Calculated properties

* one Ti atom on a free-standing trigonal-prismatic (1H) MoSe2 monolayer missing one Se atom from its upper face, adsorbed from above, 80-atom sheet supercell: r2SCAN+rVV10 HOMO energy relative to the vacuum level on the atom's side -5.25 eV, absolute LUMO level on the vacuum scale, atom side -3.85 eV
* freestanding anatase-phase (I41/amd) TiO2 nanosheet with (112) faces and 6 cation layers, double-sided H2O adsorption, 4 per side per 29 Å² cell: r2SCAN+rVV10 (remark: this method missed its lab check) specific surface energy (mean of both faces, relative to the crystal and free H2O at 0 K) -1.00 J m-2, binding energy per adsorbed H2O relative to the pristine film (negative for favorable binding) -0.994 eV
* amorphous Al2O3 with 7.2 OH per nm², reaction Mo(C6H6)2 → Mo(C6H6)* + C6H6 at a full inhibitor layer of aniline (bound by aniline + OH* → C6H6N* + H2O; 4.5 per nm²), less one molecule per cell,, 1.11 nm² cell: rev-vdW-DF2//r2SCAN+rVV10 (remark: not checked against measurements; a structure isn't fully relaxed; one patch of a glass that a learned potential made; the slab has a lower form) reaction energy from the separated reactants to the separated products 1.58 eV
* C54 TiSi2, substitutional Hf on the Ti site: RPBE (remark: not checked against measurements) defect relaxation volume 6.6 Å³, strain derivative of the formation energy under tensile biaxial strain in the (001) plane -89 meV/%, slope of defect formation energy vs. axial tensile strain, uniaxial stress in the [100] direction -44 meV/%
* Bi-doped 3C-SiC (F-43m, 7.6×10²⁰ cm⁻³, 1.56% of Si sites substituted), neutral dopants arranged periodically, fixed undoped r2SCAN cell, without spin-orbit interaction: r2SCAN (remark: the same calculation in HSE06 missed its lab check) calculated carrier-induced bandgap shift at matched electron density (undoped host, uniform neutralising background) -0.006 eV, electron effective mass from the plasma frequency (undoped host in jellium, same n) 0.343 m_0, unscreened ħω_p (undoped host, same electron count, jellium background) 1.74 eV
* the gas-phase dissociative electron attachment e⁻ + SiH2(tBu) → SiH2⁻ + tBu: r2SCAN-D4//ωB97X-D3(BJ) (remark: not checked against measurements) thermodynamic threshold (T = 0 K) 1.04 eV
* reaction NiCp2(g) + 2 SiH4(g) → NiSi2(s) + 1/2 CpH(g) + 15/4 C2H4(g): rev-vdW-DF2 (remark: this method missed its lab check, putting depositions too far uphill) ZPE-uncorrected reaction energy (electronic energies only) -2.52 eV, Gibbs free energy change at 200 °C for gaseous reactants and products each at 1 bar -3.09 eV, Gibbs free energy change at 300 °C for gaseous reactants and products each at 1 bar -3.31 eV, Gibbs free energy change at 400 °C for gaseous reactants and products each at 1 bar -3.51 eV
* m-ZrO2, interstitial H atom neighboring an O interstitial, charge +1, on the O site with 3 Zr at 2.05 to 2.16 Å, atom: O with 1 O at 1.49 Å and 3 Zr at 2.21 to 2.23 Å, bonded to the defect's own O: HSE06 ΔSCF on r2SCAN geometries (remark: such values missed their lab check) O 1s binding energy shift with respect to the corresponding site in the pristine bulk 3.01 eV, ΔEB(O 1s) relative to the perfect-crystal O site average 2.77 eV
* first transition state in the aqueous cleavage of the Si-O bond of Si(OH)2F-OSiH3 (a cluster model of SiO2) by HF with HCl, 3 further explicit waters, etchant at 1 mol/L, its parts already together, associative path; at this point: Si-F forms and H transfer: ωB97M-V/SMD//B3LYP-D4 Wiberg bond index of the Si–O bond to the leaving group 0.75, partial charge on the central Si from IAO population analysis 1.97 e, IAO-derived partial atomic charge on the O being displaced -1.01 e, Wiberg bond index of the forming Si–F bond 0.19
* gas-phase reaction Ni(Me-amd)2 + H2O → Ni(OH)(Me-amd) + HMe-amd, Me-amd: N,N'-dimethylacetamidinato: PBE0-D3(BJ) (remark: not checked against measurements; the saddle lies below the separated products; the products need a change of spin; the barrier from the reactants' complex may be much higher) ΔH^‡ at 298 K for one step, referenced to isolated reactants 19.1 kJ/mol, ΔS‡ (298 K, 1 bar), one step, relative to separated reactants -144 J/(mol K)
* α-BeO, interstitial Mg atom: r2SCAN (remark: the guest may have taken a host atom's site; this charge state isn't settled) nearest-neighbour distance dNN of Mg (neighbour: O), charge -1 1.88 angstrom, nearest-neighbour distance dNN of Mg (neighbour: O), charge -2 1.88 angstrom
* gas-phase dissociative electron attachment e⁻ + MoO2Cl(OiPr) → MoO2(OiPr)⁻ + Cl: ωB97M-V//ωB97X-D3(BJ) (remark: not checked against measurements; far from the other functionals) thermodynamic threshold (T = 0 K) 2.33 eV